Simulation summary

- Zn4Al (C2/m): HSE06 average DOS within approximately ±0.4 eV of the Fermi level 0.259 states/eV per atom
- cubic AlCuPdRh (F$\bar{4}$3m, #216): AM05 average DOS within approximately ±0.4 eV of the Fermi level 0.364 states/eV per atom
- hexagonal In$_3$Hf$_{10}$Sb$_3$ (P$\bar{6}$2m, #189), tin atom occupying an indium lattice site (SnIn), 1 out of 6: HSE06 average DOS within approximately ±0.4 eV of the Fermi level 0.462 states/eV per atom
- monoclinic In$_3$Sr$_7$O$_2$ (P2/m, #10), iron atom occupying an indium lattice site (FeIn) (next to 2 In and 10 Sr), 1 out of 6: PBEsol average DOS within approximately ±0.4 eV of the Fermi level 0.580 states/eV per atom, spin polarization near the Fermi level -19.80 %, total magnetic moment per cell 3.226 μ_B, largest local magnetic moment (spin contribution) 2.969 μ_B
- tetragonal GaZn$_3$Au$_4$Ba$_2$ (P$\bar{4}$m2, #115): r2SCAN+SOC average DOS within approximately ±0.4 eV of the Fermi level 0.442 states/eV per atom
- Sn$_3$Se$_4$, gallium atom occupying a tin lattice site (GaSn) (site 1 of 2) in a sheet, 1 out of 12: SCAN+rVV10 (remark: doubtful: the cells may differ in a second way, such as a distortion that only some of them made, so their differences needn't come from the stated change) average DOS within approximately ±0.4 eV of the Fermi level 0.230 states/eV per atom
- rhombohedral MoNb$_3$S$_7$Se (R3m, #160), neutral vacant sulfur site (VS) (site 7 of 7), calculated in a cell of 36 atoms: GFN1-xTB (tight binding) average DOS within approximately ±0.4 eV of the Fermi level 0.743 states/eV per atom
- auricupride (Cu$_3$Au), nickel atom occupying a gold lattice site (NiAu), 1 out of 8: LDA average DOS within approximately ±0.4 eV of the Fermi level 0.295 states/eV per atom
- orthorhombic Au$_3$Pt (Pmm2, #25): LDA average DOS within approximately ±0.4 eV of the Fermi level 0.452 states/eV per atom
- Ta5Ru (P4/mmm), Pd substituting for Ru, 1 in 4: PBEsol average DOS within approximately ±0.4 eV of the Fermi level 0.804 states/eV per atom
- Ca6Ag16N (Im-3m), neutral C interstitial, 46-atom cell: LDA average DOS within approximately ±0.4 eV of the Fermi level 0.385 states/eV per atom
- Ti4Rh3 (R-3): r2SCAN average DOS within approximately ±0.4 eV of the Fermi level 1.020 states/eV per atom